DFT results

La$_{4}$Y$_{4}$Sc (I4/mmm)
functional: vdW-DF3-opt1
D(E) averaged from about 0.2 eV below to about 0.2 eV above E$_{F}$: 1.765 states/eV per atom

(101)-oriented VMo$_{4}$Si$_{3}$ surface (I4/mcm), 4.3 Å film
functional: HSE06
D(E) averaged from about 0.2 eV below to about 0.2 eV above E$_{F}$: 0.418 states/eV per atom

SrHgPb (P63mc)
functional: PBEsol
remark: doubtful
D(E) averaged from about 0.2 eV below to about 0.2 eV above E$_{F}$: 0.237 states/eV per atom

(10$\bar{1}$1)-oriented Pd$_{2}$AuSn$_{4}$ surface (R$\bar{3}$m), 7.5 Å film
functional: optPBE-vdW
D(E) averaged from about 0.2 eV below to about 0.2 eV above E$_{F}$: 0.395 states/eV per atom